DFT results

silver indium telluride (I4̄2d, #122)
functional: r²SCAN+rVV10
ΔE (α-NaFeO₂ type − this phase): 65 meV/atom

Au₂IrBa₅ (C2/c, #15)
functional: DFT (r2SCAN)
volume: 39.5 Å³/atom

CoZrGe₂ (Pbam, #55)
functional: DFT (r2SCAN)
volume: 15.4 Å³/atom

HgMg₂Te₂Se (110) surface (Cmc2₁, #36)
functional: r²SCAN+rVV10
ionization potential (IP): 5.98 eV

Be₃Mn (P4/mmm, #123)
functional: DFT (r2SCAN)
volume: 8.7 Å³/atom

nickel(II) oxalate (P2₁/c, #14)
functional: r²SCAN+U
net magnetic moment μ: 0.00 μ_B/atom

Cu4ZnAl (C2/m)
functional: the RPA on formation and cohesion (on r²SCAN's orbitals)
E_coh (RPA): 3.03 eV atom⁻¹
E_f (RPA): -0.143 eV atom⁻¹

Zr₄HfC₄ (C2/m, #12)
functional: DFT (r2SCAN)
volume: 14.4 Å³/atom

Fe3Co (P4/mmm)
functional: the RPA on formation and cohesion (on r²SCAN's orbitals)
remark: from ferromagnetic hcp Co
E_f (RPA): -0.02 eV atom⁻¹

Bi₃CuZr₅ (P6₃/mcm, #193)
functional: PBEsol+DMFT at 600 K with a fixed double counting, paramagnetic
band gap of the paramagnetic state from DMFT: 0.0 eV
effective mass enhancement from dynamical mean-field theory: 1.00
Sommerfeld constant per formula unit calculated within DMFT: 12.1 mJ/(mol K²)
highest DMFT-calculated instantaneous local moment along the quantization axis: 0.48 Bohr magnetons
DMFT long-time local moment along one axis in the paramagnetic state, maximum over sites: 0.01 Bohr magnetons

Ni₄YB (P6/mmm, #191)
functional: DFT (r2SCAN)
net magnetic moment μ: 0.00 μ_B/atom

V₂CaO₅ (Pmmn, #59)
functional: r²SCAN+U
modulus of elasticity in shear: 49 GPa
modulus of elasticity: 122 GPa

chromium(III) arsenate (Pnma, #62)
functional: r²SCAN+U
remark: the magnetic order is undecided
maximum local magnetic moment: 2.41 Bohr magnetons
magnetization: 0.52 T
magnetic energy difference ΔE = E_other − E_FM (lowest-energy other order): 0.0 meV per magnetic atom

Ga₂GeS (I4̄2d, #122)
functional: DFT (r2SCAN)
formation enthalpy: -0.38 eV atom⁻¹

Sc2Pt (Pnma), (001) surface
functional: DFT (r2SCAN)
vacuum work function: 3.06 eV

Be2Ge2AsP3 (C2)
functional: DFT (r2SCAN)
volume: 18.0 Å³/atom